{"formula": "PtAu3", "sg": "C2/m", "xc": "r2SCAN", "E_form [eV atom⁻¹]": 0.02}
{"formula": "Sr3Ir4Ga2", "sg": "C2/m", "xc": "r2SCAN", "electric field gradient Vzz at Ga [×10²¹ V/m²]": 14.7, "η of the EFG at Ga": 0.26, "magnitude of e²qQ/h at the Ga site [MHz]": 60.9, "frequency of the uppermost Ga NQR line [MHz]": 30.8}
{"formula": "Au2 Ca1 Ga1 Sn1", "sg": "P4/nmm", "xc": "r2SCAN", "ε2^inter(0.5 eV)": 48, "ε2^inter(0.75 eV)": 32, "ε2^inter(1 eV)": 39, "ε2^inter(1.25 eV)": 33, "ε2^inter(1.5 eV)": 22, "ε2^inter(2 eV)": 14}
{"formula": "Ba1 Ca1 Mo1 O6 Sr1", "sg": "F-43m", "xc": "r2SCAN", "average volume of barium atoms by Bader partitioning [Å³]": 22.7, "average volume of strontium atoms by Bader partitioning [Å³]": 18.1, "average volume of calcium atoms by Bader partitioning [Å³]": 10.5, "average volume of molybdenum atoms by Bader partitioning [Å³]": 8.2, "average volume of oxygen atoms by Bader partitioning [Å³]": 14.1}
{"formula": "Dy7 Ir2 Te2", "sg": "Imm2", "xc": "r2SCAN", "E_form [eV atom⁻¹]": -1.06}
{"formula": "Mn3 Zn1", "sg": "P4/mmm", "xc": "r2SCAN", "electric field gradient Vzz at Zn [×10²¹ V/m²]": -0.76, "η of the EFG at Zn": 0.00, "magnitude of e²qQ/h at the Zn site [MHz]": 2.24, "frequency of the uppermost Zn NQR line [MHz]": 0.672}
{"formula": "K1 O3 Rb1 Te1", "sg": "P321", "xc": "r2SCAN", "electron effective mass mn* (density of states) [m0]": 2.1, "Nc at 300 K [cm⁻³]": 7.8e+19, "energy difference between the first and second conduction bands [eV]": 0.79, "hole mass [m0]": 5.9, "valence band DOS mass [m0]": 5.8, "Nv at 300 K [cm⁻³]": 3.5e+20}
{"formula": "KMg3(CO3)4", "sg": "R32", "xc": "r2SCAN", "worst-axis ρ0λ [×10⁻¹⁶ Ω m²]": 920, "degree of spin polarization of the current [%]": -100}
{"formula": "C5 Nb6", "sg": "P3_112", "xc": "r2SCAN", "plasma energy [eV]": 2.55, "√⟨v_F²⟩ [×10⁵ m/s]": 3.04, "electrical resistivity times electron MFP [×10⁻¹⁶ Ω m²]": 25.5, "ωp,min [eV]": 2.15, "maximum plasma energy ħω_p [eV]": 2.73, "ρλ product along the best axis [×10⁻¹⁶ Ω m²]": 22.3}
{"formula": "FrCuBr2", "sg": "P42/m", "xc": "r²SCAN+rVV10", "in-plane (ab) hole effective mass [m0]": 27, "hole mass parallel to the c-axis [m0]": 18}
{"formula": "C13H12BrCl2NO5", "sg": "P-1", "xc": "r²SCAN+rVV10", "volume per atom [A^3/atom]": 10.8}
{"formula": "Cd1 Cs1 F5 Pd1", "sg": "Imma", "xc": "r²SCAN + SOC", "magnitude of the valence-band spin splitting [meV]": 0.00, "valence-band spin-splitting strength αv [eV Å]": 0.00, "conduction band spin-splitting energy [meV]": 0.00, "CB spin-splitting coefficient α [eV Å]": 0.00}